DFT results

Within HSE06 configuration-coordinate curves, with band edges from PBE+U shifted to HSE06, Ba–O in 20 nm of Ga20In16N36 is found to have an activation energy for electron capture of 0.231 eV.